First-principles data

compound	system	method	remark	E_t − E_v (+1/0), a-Y₂O₃ [eV]
interstitial H near the a-Y₂O₃/a-SiO₂ interface	2.0 Å into the amorphous SiO2 from interface 1, bonded to 1 O at charge +1, bonded to 1 Si at charge -1	r2SCAN	one site in one model; a metastable level in HSE06; includes a wider rearrangement of the stack; the H stays a proton, with its electrons on the stack's own atoms; the same calculation in HSE06 missed its lab check	4.11